Simulation summary

formula & symmetry & functional & remark & result \\
\hline
Sr4In3Si & Pmm2 & r2SCAN meta-GGA & - & stiffness matrix element C44 17.3 GPa; stiffness matrix element C55 26.6 GPa; stiffness matrix element C66 32.0 GPa \\
tetragonal LaYZn₂As₂O₂ & P4mm, #99 & HSE06 hybrid DFT & - & calculated VBM–CBM gap 1.58 eV \\
Ca2AgOsO6 & R3 & r2SCAN meta-GGA & - & magnetic polarization J 0.087 T; Fermi-level spin polarization 100 % \\
monoclinic CaP₇ (calcium phosphide) & P2₁/c, #14 & r2SCAN meta-GGA & - & modulus of rigidity (G) 28.3 GPa; elastic modulus 70.3 GPa; ν 0.24; volumetric mass density 2.59 g/cc; inverse volume compressibility 43.3 GPa; universal anisotropic index 1.5 \\
monoclinic LaPuO₅ (lanthanum plutonium oxide) & C2/c, #15 & HSE06 hybrid DFT & - & calculated Eg (direct) 3.04 eV \\
tetragonal ordered Sn₀.₅Ge₀.₂₅Si₀.₂₅ & I4̄2d, #122 & r2SCAN meta-GGA & - & r2SCAN band gap without spin-orbit coupling 0.31 eV \\
tetragonal Ru₂NbAl intermetallic & P4/mmm, #123 & r2SCAN meta-GGA & - & Nb quadrupolar coupling magnitude 25.6 MHz; highest Nb NQR frequency 4.26 MHz; EFG tensor eigenvalue Vzz for Al -1.04 ×10²¹ V/m²; asymmetry parameter of the electric field gradient at Al 0.00; Al quadrupolar coupling magnitude 3.67 MHz; highest Al NQR frequency 1.10 MHz \\
Ca3Pd2Au9 & Immm & r2SCAN meta-GGA & - & absorptive part of the interband relative permittivity at 0.5 eV 82; absorptive part of the interband relative permittivity at 0.75 eV 39; absorptive part of the interband relative permittivity at 1 eV 31; absorptive part of the interband relative permittivity at 1.25 eV 23; absorptive part of the interband relative permittivity at 1.5 eV 16; absorptive part of the interband relative permittivity at 2 eV 13 \\
rhombohedral RbCd₄AsP₂ & R3̄m, #166 & r2SCAN+rVV10 shifted to the HSE06 gap & - & real part of the refractive index at 589 nm with the electric field perpendicular to c 4.63; RI at 589 nm (along c) 4.17 \\
orthorhombic Zr₂O(AsO₄)₂ & Cmce, #64 & HSE06 hybrid DFT & - & calculated VBM–CBM gap 6.20 eV \\
triclinic Pd₈PtAu₃ intermetallic & P1̄, #2 & r2SCAN meta-GGA & - & formation energy per atom -0.05 eV atom⁻¹ \\
orthorhombic LaBi₂ intermetallic & Cmmm, #65 & r2SCAN+rVV10 & - & ρλ along the worst axis 33.9 ×10⁻¹⁶ Ω m² \\
orthorhombic Y₂As (yttrium arsenide) & Pnma, #62 & r2SCAN+rVV10 & - & stiffness matrix element C44 45.9 GPa; stiffness matrix element C55 43.3 GPa; stiffness matrix element C66 53.4 GPa \\
trigonal Cs₃RbMn₂Cl₉ (cesium rubidium manganese chloride) & P3̄m1, #164 & r2SCAN+U+rVV10 & - & total magnetic moment per atom 0.60 Bohr magnetons per atom \\
tetragonal Y₃Cu₂CmO₈ & P4mm, #99 & r2SCAN meta-GGA & - & calculated VBM–CBM gap 0.00 eV \\
triclinic V(PO₄)F & P1̄, #2 & r2SCAN+U & - & stiffness matrix element C24 -2.0 GPa; stiffness matrix element C25 -11.6 GPa; stiffness matrix element C26 -10.6 GPa; stiffness matrix element C34 22.7 GPa; stiffness matrix element C35 -5.0 GPa; stiffness matrix element C36 10.3 GPa \\
tetragonal NiIrSb (nickel iridium antimonide) & P4/nmm, #129 & r2SCAN meta-GGA & - & Sb quadrupolar coupling magnitude 116 MHz; highest Sb NQR frequency 34.8 MHz \\
rhombohedral Be₂(BO₃)F & R3̄c, #167 & r2SCAN meta-GGA & - & mean atoms-in-molecules (AIM) basin volume for Be 1.3 Å^3; mean atoms-in-molecules (AIM) basin volume for B 1.6 Å^3; mean atoms-in-molecules (AIM) basin volume for O 15.8 Å^3; mean atoms-in-molecules (AIM) basin volume for F 16.4 Å^3 \\
EuPdH3 & Pm-3m & r2SCAN meta-GGA & - & europium 5d density of states at the Fermi energy per eV per europium atom 0.24; europium 4f density of states at the Fermi energy per eV per europium atom 0.67; palladium 4d density of states at the Fermi energy per eV per palladium atom 0.19; hydrogen 1s density of states at the Fermi energy per eV per hydrogen atom 0.044 \\
cubic Sc₂NiGa intermetallic & Fm3̄m, #225 & r2SCAN meta-GGA & - & total magnetic moment per atom 0.00 Bohr magnetons per atom \\
CaRhSn & Pnma & r2SCAN meta-GGA & - & stiffness matrix element C11 103 GPa; stiffness matrix element C12 53.9 GPa; stiffness matrix element C13 67.8 GPa; stiffness matrix element C22 118 GPa; stiffness matrix element C23 88.0 GPa; stiffness matrix element C33 133 GPa \\
tetragonal La₄Ni₃O₈ (lanthanum nickel oxide) & I4/mmm, #139 & r2SCAN+U & - & me* (∥ ab) 2.4 m_0; electron effective mass along the c axis 15 m_0 \\
orthorhombic SrLuCuSeS₂ & Cmcm, #63 & r2SCAN with spin–orbit coupling & - & valence-band spin splitting Δv 0.00 meV; spin-splitting parameter α of the valence band 0.00 eV Å; spin splitting of the conduction band 0.00 meV; SOC-induced spin-splitting parameter α (conduction band) 0.00 eV Å \\
monoclinic FeCuSb₆ (iron copper antimonide) & C2/m, #12 & r2SCAN meta-GGA & - & magnetic polarization J 0.033 T; Fermi-level spin polarization 18 % \\
monoclinic Co₆Zn₅Ge (cobalt zinc germanide) & P2/m, #10 & r2SCAN meta-GGA & - & EFG tensor eigenvalue Vzz for Ge -2.77 ×10²¹ V/m²; asymmetry parameter of the electric field gradient at Ge 0.02; Ge quadrupolar coupling magnitude 13.1 MHz; highest Ge NQR frequency 2.19 MHz \\
Cu5Sn2S7 & C2 & r2SCAN meta-GGA & metallic, and in good metals electrons carry most of the heat & B/G 2.67; longitudinal speed of sound 4.98 km s⁻¹; speed of sound (transverse waves) 2.49 km s⁻¹; average speed of sound 2.79 km s⁻¹; Debye temperature (ΘD) 308 K; minimum phonon thermal conductivity 0.76 W/mK \\
orthorhombic Hf₃P₂ (hafnium phosphide) & Pnma, #62 & r2SCAN meta-GGA & - & Hf 5d orbital occupancy per atom 3.2; band center ε_5d − EF of occupied Hf states -2.87 eV; P 3p orbital occupancy per atom 3.7; band center ε_3p − EF of occupied P states -4.45 eV \\
monoclinic Ag₂GeS₃ & Cc, #9 & r2SCAN meta-GGA & - & electron effective mass along the c axis 0.15 m_0; electron effective mass along b 0.19 m_0; electron effective mass m* parallel to the reciprocal axis a* 0.22 m_0 \\
Ta6NiRh5 & Immm & r2SCAN meta-GGA & - & mean net atomic charge of Ta from Bader analysis 1.03 e; mean net atomic charge of Ni from Bader analysis -0.66 e; mean net atomic charge of Rh from Bader analysis -1.10 e \\
tetragonal Rb₃Ca₂Cl₂F₅ & I4/mmm, #139 & r2SCAN shifted to the HSE06 gap & - & long-wavelength limit of the optical refractive index n∞ 1.52; optical permittivity ε_opt 2.30; RI at 589 nm 1.53; long-wavelength refractive-index anisotropy 0.007; Δn at 589 nm 0.008; Abbe number Vd 67 \\
monoclinic Li₃Y₂PuS₆ (lithium yttrium plutonium sulfide) & C2/m, #12 & r2SCAN meta-GGA & - & volume per atom 20.8 Å^3/atom \\
tetragonal ScSbO₄ & I4₁md, #109 & r2SCAN meta-GGA & - & B/G 2.02; longitudinal speed of sound 7.69 km s⁻¹; speed of sound (transverse waves) 4.20 km s⁻¹; average speed of sound 4.69 km s⁻¹; Debye temperature (ΘD) 612 K; minimum phonon thermal conductivity 1.7 W/mK \\